{"compound": "gaseous Y(dmamp)3", "system": "dmamp: 1-dimethylamino-2-methyl-2-propoxo", "method": "PBE0-D3(BJ)", "minimum Y-O distance from the central atom to a ligand [angstrom]": 2.115, "r_max(Y–O), central atom to ligand [angstrom]": 2.139, "minimum Y-N distance from the central atom to a ligand [angstrom]": 2.514, "r_max(Y–N), central atom to ligand [angstrom]": 2.682, "IAO partial charge of the central Y atom [e]": 1.29, "q_Bader(Y), central atom [e]": 2.21}
{"compound": "gaseous YO(OH)⁻", "system": "doublet, anion of: hydroxooxoyttrium", "method": "ωB97X-D3(BJ)", "center-to-ligand d_min(Y–O) [angstrom]": 1.860, "largest Y–O separation between centre and ligand [angstrom]": 2.128, "O–Y–O angle [degrees]": 115}